Computed values

Calculations on monoclinic BaPdSi (space group P21/c, no. 14) with DFT (r2SCAN) yield a CIELAB lightness L* of 72, a CIELAB a* of 1, a CIELAB b* of 3 and a CIE 1976 a,b chroma of 4.
Calculations on monoclinic Ca2Pd2Si (space group C2/c, no. 15) with DFT (r2SCAN) yield a CIELAB lightness L* of 82, a CIELAB a* of -2, a CIELAB b* of 7 and a CIE 1976 a,b chroma of 7.
Calculations on YFeAl5 (space group P4/mmm) with DFT (r2SCAN) yield a CIELAB lightness L* of 78, a CIELAB a* of -1, a CIELAB b* of 2 and a CIE 1976 a,b chroma of 2.
Calculations on monoclinic KAg2Sb2 (space group C2/m, no. 12) with r2SCAN+rVV10 yield a CIELAB lightness L* of 70, a CIELAB a* of -2, a CIELAB b* of 2 and a CIE 1976 a,b chroma of 3.
With DFT (r2SCAN), we obtain for Mg2Ge (space group Pnma) a CIELAB lightness L* of 80, a CIELAB a* of 0.00, a CIELAB b* of -4 and a CIE 1976 a,b chroma of 4.
With DFT (r2SCAN), we obtain for Mg15In4Al (space group P4/mmm) a CIELAB lightness L* of 92, a CIELAB a* of 1, a CIELAB b* of -1 and a CIE 1976 a,b chroma of 2.
Calculations on L12 CrPd3 (space group Pm-3m, no. 221) with DFT (r2SCAN) yield a CIELAB lightness L* of 80, a CIELAB a* of 9, a CIELAB b* of 0.00 and a CIE 1976 a,b chroma of 9.
Calculations on Sc2ZnGe2 (space group P4/mbm) with DFT (r2SCAN) yield a CIELAB lightness L* of 75, a CIELAB a* of 0.00, a CIELAB b* of -3 and a CIE 1976 a,b chroma of 3.
With DFT (r2SCAN), we obtain for tetragonal ScZnSn2 (space group P4/mmm, no. 123) a CIELAB lightness L* of 85, a CIELAB a* of 0.00, a CIELAB b* of 4 and a CIE 1976 a,b chroma of 4.
Calculations on monoclinic Y3Ir2Ge4 (space group C2/m, no. 12) with DFT (r2SCAN) yield a CIELAB lightness L* of 75, a CIELAB a* of -1, a CIELAB b* of 3 and a CIE 1976 a,b chroma of 4.
With DFT (r2SCAN), we obtain for tetragonal VCrRh (space group P4/nmm, no. 129) a CIELAB lightness L* of 82, a CIELAB a* of 0.00, a CIELAB b* of 0.00 and a CIE 1976 a,b chroma of 0.00.
With DFT (r2SCAN), we obtain for monoclinic CuSeS (space group P2/m, no. 10) a CIELAB lightness L* of 51, a CIELAB a* of 8, a CIELAB b* of -13 and a CIE 1976 a,b chroma of 15.
With DFT (r2SCAN), we obtain for Sc2Hf6Zr (space group C2/m) a CIELAB lightness L* of 78, a CIELAB a* of 0.00, a CIELAB b* of 3 and a CIE 1976 a,b chroma of 3.
With DFT (r2SCAN), we obtain for Nb4SnGeC2 (space group P-6m2) a CIELAB lightness L* of 76, a CIELAB a* of 0.00, a CIELAB b* of 2 and a CIE 1976 a,b chroma of 2.
Calculations on hexagonal MgTa2B6 (space group P6/mmm, no. 191) with DFT (r2SCAN) yield a CIELAB lightness L* of 79, a CIELAB a* of 0.00, a CIELAB b* of 3 and a CIE 1976 a,b chroma of 3.
With DFT (r2SCAN), we obtain for rhombohedral CaY3Ir8 (space group R3m, no. 160) a CIELAB lightness L* of 86, a CIELAB a* of 0.00, a CIELAB b* of 2 and a CIE 1976 a,b chroma of 2.
Calculations on tetragonal VMo4Ir5 (space group P4/mmm, no. 123) with DFT (r2SCAN) yield a CIELAB lightness L* of 83, a CIELAB a* of -2, a CIELAB b* of -1 and a CIE 1976 a,b chroma of 2.
With DFT (r2SCAN), we obtain for La2HfIn9 (space group P4/mmm) a CIELAB lightness L* of 86, a CIELAB a* of -1, a CIELAB b* of 3 and a CIE 1976 a,b chroma of 3.
Calculations on rhombohedral Ca2S (space group R-3m, no. 166) with r2SCAN+rVV10 yield a CIELAB lightness L* of 62, a CIELAB a* of 16, a CIELAB b* of 57 and a CIE 1976 a,b chroma of 59.
With DFT (r2SCAN), we obtain for orthorhombic TaW (space group Cmme, no. 67) a CIELAB lightness L* of 79, a CIELAB a* of 1, a CIELAB b* of 2 and a CIE 1976 a,b chroma of 3.
With DFT (r2SCAN), we obtain for tetragonal ordered ScMg1.5Zn0.5Au (space group P-4m2, no. 115) a CIELAB lightness L* of 72, a CIELAB a* of 6, a CIELAB b* of 7 and a CIE 1976 a,b chroma of 9.
Calculations on Sc2Pt2Zn3 (space group C2/m) with DFT (r2SCAN) yield a CIELAB lightness L* of 79, a CIELAB a* of 0.00, a CIELAB b* of 10 and a CIE 1976 a,b chroma of 10.
Calculations on Sc2NiPt (space group Amm2) with DFT (r2SCAN) yield a CIELAB lightness L* of 79, a CIELAB a* of -2, a CIELAB b* of 4 and a CIE 1976 a,b chroma of 5.
Calculations on cubic Sr3Ru4Sn4 (space group I-43m, no. 217) with DFT (r2SCAN) yield a CIELAB lightness L* of 70, a CIELAB a* of 3, a CIELAB b* of -2 and a CIE 1976 a,b chroma of 4.
With DFT (r2SCAN), we obtain for orthorhombic BaAg2ZnGa (space group Imm2, no. 44) a CIELAB lightness L* of 86, a CIELAB a* of -3, a CIELAB b* of 3 and a CIE 1976 a,b chroma of 4.
Calculations on tetragonal Ti2Rh2Sn (space group P4/mbm, no. 127) with DFT (r2SCAN) yield a CIELAB lightness L* of 81, a CIELAB a* of 0.00, a CIELAB b* of 2 and a CIE 1976 a,b chroma of 2.
Calculations on monoclinic Y3Pt7Ga4 (space group C2/m, no. 12) with DFT (r2SCAN) yield a CIELAB lightness L* of 76, a CIELAB a* of -1, a CIELAB b* of 0.00 and a CIE 1976 a,b chroma of 1.
Calculations on orthorhombic Pd3Pt3In2 (space group Pmmm, no. 47) with DFT (r2SCAN) yield a CIELAB lightness L* of 84, a CIELAB a* of 0.00, a CIELAB b* of 3 and a CIE 1976 a,b chroma of 3.
With DFT (r2SCAN), we obtain for tetragonal TiMoRh6 (space group P4/mmm, no. 123) a CIELAB lightness L* of 87, a CIELAB a* of 0.00, a CIELAB b* of -2 and a CIE 1976 a,b chroma of 2.
Calculations on Ga3Ge (space group Fm-3m) with DFT (r2SCAN) yield a CIELAB lightness L* of 97, a CIELAB a* of 0.00, a CIELAB b* of 0.00 and a CIE 1976 a,b chroma of 0.00.
Calculations on orthorhombic CaMgAl (space group Imma, no. 74) with DFT (r2SCAN) yield a CIELAB lightness L* of 85, a CIELAB a* of 2, a CIELAB b* of 7 and a CIE 1976 a,b chroma of 8.
With DFT (r2SCAN), we obtain for HfAlB4 (space group Immm) a CIELAB lightness L* of 76, a CIELAB a* of -2, a CIELAB b* of 2 and a CIE 1976 a,b chroma of 3.